HSE06+D3 run on ZrSeS in P3m1, No. 156 finished: formation energy from the elements = -1.64 eV atom⁻¹
HSE06 run on Cs2Mg3SnP4 in Cm finished: formation energy from the elements = -0.60 eV atom⁻¹
r²SCAN+rVV10 run on Ca(NH2)2 in P21/c, No. 14 finished: formation energy from the elements = -0.71 eV atom⁻¹; vs lab value: Ca(NH2)2 (I41/amd): formation enthalpy = -383.4 kJ/mol
r2SCAN run on Zr15InSi16 in Cm, No. 8 finished: formation energy from the elements = -0.85 eV atom⁻¹